With PBEsol on rescaled r²SCAN geometries (VASP), we obtain for Pt on Ag's site at the coherent twin boundary on (111) in Ag (Fm-3m) (relative to its site in the bulk) (remark: not checked against measurements) a relative energy of the site with local hexagonal stacking at a distance of 0.0 Å from the middle of the fault of 0.024 eV and a site energy at 2.4 Å from the fault center (cubic stacking) of 0.012 eV.

Calculations on a Ga atom (bonded to 4 O; 2.67 Å from the defect) at interstitial H (charge -1; as a hydroxyl; nearest metals Zn at 2.6 Å, Zn at 2.6 Å, Zn at 2.6 Å, Ga at 2.7 Å and Zn at 2.7 Å) in non-crystalline In–Ga–Zn oxide with [In]:[Ga]:[Zn] = 1:3:6 with LAK on r²SCAN geometries (remark: such values missed their lab check; a learned potential made the glass; metals trap two of the electrons, and in HSE06 such forms are almost never as stable as charge +1; includes a lasting rearrangement of the glass) yield a ⁷¹Ga quadrupole coupling constant (C_Q) of -17.3 MHz.